Simulation summary

Compound, Symmetry, Method, Volume [Å³/atom]
CeSnO₄, P4/mmm, optPBE-vdW, 13